Computed values

At the DFT (r2SCAN) level, Zn4S2SeTe (Pm) (+1.6% uniaxial strain along [100], other dimensions held) (remark: without LO-TO splitting) shows an ω_max(Γ) of 301 cm-1.
According to hybrid DFT (HSE06), SrCaZn (P4/nmm) (remark: without LO-TO splitting) has an ω_max(Γ) of 208 cm-1.
At the DFT (PBEsol) level, Hg3S2Se (Pmn21) (remark: without LO-TO splitting) shows an ω_max(Γ) of 270 cm-1.
At the PET-OMAD-S (machine-learned potential) level, Hf3SnO8 (I-42m) (remark: without LO-TO splitting) shows an ω_max(Γ) of 706 cm-1.